DFT results

Compound; Symmetry; Method; Average DOS within approximately ±0.4 eV of the Fermi level [states/eV per atom]
ScRhPt₂ intermetallic; #123; SOGGA; 0.759